Computed values

Within HSE06-D3(BJ) on r²SCAN+rVV10 geometries, a bilayer of WSiGeN4 (N-Ge-N-W-N-Si-N from the bottom) on WSiGeN4 (N-Si-N-W-N-Ge-N from the bottom) in AbBcBbA CbBaBbC stacking (stacking notation starts at the bottom, capitals mark anions) (remark: not checked against measurements; sensitive to the layer spacing, which this method didn't relax) is found to have an E − E(AbBcBbA BaAcAaB) of 52.35 meV per unit cell.